First-principles data

* monoclinic HfO2 (P21/c), Ta on Hf's site next to interstitial H, net spin 0 μB at charge +2 and 1 μB at charge +1, in a metastable form at charge +1: r2SCAN meta-GGA (remark: one charge is never the lowest (negative U); the pair isn't bound at some charges; the host also self-traps holes; such values missed their lab check) PL band width W(0 K) for hole capture by the +1 state 0.55 eV